compound; symmetry; case; theory; remark; electrical resistivity in the T → 0 limit [μΩ·cm]; specific residual resistivity of the defects ρ0/c [μΩ cm per % of sites]
hexagonal WC; P-6m2; random substitution of tungsten by molybdenum, W-site fraction 24%, overall site fraction 11.8/100, no phonons, direction-averaged; LDA + Kubo-Greenwood on PBEsol geometries; "the extrapolation to zero broadening is over 20% unsure; unreliable and perhaps mostly an artifact, as the method gives even the perfect crystal a sizable resistivity; spin-orbit coupling, which is left out, could raise it; functionals differ widely on it"; 2.9; 0.25